{"compound": "(2×2)-O/Ru(0001) with 1/4 ML of O at hcp sites", "system": "reaction HfCp(NMe2)3 → C11H22HfN3* + H* (by C-H scission, on the surface's metal atoms; HfCp(NMe2)3 = (cyclopentadienyl)tris(dimethylamido)hafnium), 1.01 nm² cell", "method": "r2SCAN+rVV10", "remark": "crowded by its periodic images", "transition-state Bader charge of the reacting Ru atom [e]": 0.12, "transition-state Bader charge of the reacting C atom [e]": -0.36, "transition-state Bader charge of the reacting H atom [e]": -0.01}
{"compound": "amorphous RuO2 film on Ru(0001) bearing 3.8 OH/nm² (model of the native oxide on Ru)", "system": "reaction Hf(NMe2)4 → C8H23HfN4* + H* (by C-H scission; Hf(NMe2)4 = tetrakis(dimethylamido)hafnium) at a full inhibitor layer of butanethiol (bound by BuSH + OH* → C4H9S* + H2O; 3.8 per nm²), less one molecule per cell,, 1.57 nm² cell", "method": "r2SCAN+rVV10", "remark": "an unconfirmed saddle; one patch of a glass that a learned potential made; the reference layer relaxed to a lower form", "transition-state Bader charge of the reacting Ru atom [e]": 1.58, "transition-state Bader charge of the reacting O atom [e]": -0.94, "transition-state Bader charge of the reacting C atom [e]": 0.31, "transition-state Bader charge of the reacting H atom [e]": 0.39}
{"compound": "bare copper(110)", "system": "reaction Ru(tmm)(CO)3 → Ru(CO)3* + tmm* (Ru(tmm)(CO)3 = tricarbonyl(trimethylenemethane)ruthenium), 1.08 nm² cell", "method": "r2SCAN+rVV10", "remark": "crowded by its periodic images", "transition-state Bader charge of the reacting Ru atom [e]": 0.45}
{"compound": "methylated amorphous SiO2 (a model of SiOCH), with 2.8 Si-CH3 and 1.4 OH per nm², carrying the product of O-H* + Ru(acac)2(CO)2 → O-Ru(acac)(CO)2* + Hacac", "system": "reaction Ru(acac)(CO)2* + H2 → RuH(CO)2* + Hacac, 1.45 nm² cell", "method": "r2SCAN+rVV10", "remark": "one patch of a glass that a learned potential made; the slab may have a lower form", "transition-state Bader charge of the reacting Ru atom [e]": 1.25}